(101) surface of α-cristobalite SiO2 with 4.9 Q³ silanols per nm², reaction O-AlEt2* + H2O2 → O-AlEt(OOH)* + C2H6 (co-reactant's ligand exchange; following O-H* + AlEt3 → O-AlEt2* + C2H6; the grafted Al is bonded to one O and one OH of the surface), 1.63 nm² cell / HSE06-D3(BJ)//r²SCAN+rVV10 with a CCSD(T) cluster correction (remark: r2SCAN+rVV10 missed its lab check on barriers) / activation energy from the adsorbed state 0.98 eV / TS energy relative to isolated reactants 0.13 eV / reverse barrier from the adsorbed products 1.43 eV
clean Ge(001) 2×1, reaction SnH4(g) → SnH3* + H* (dissociative adsorption) at the two atoms of one dimer (bare Ge and bare Ge), 2.56 nm² cell / rev-vdW-DF2//r²SCAN+rVV10 (remark: r2SCAN+rVV10 missed its lab check on barriers; a barrierless path may exist) / activation energy from the adsorbed state 0.24 eV / E_TS relative to separated reactants -0.17 eV / activation energy of the reverse reaction 1.37 eV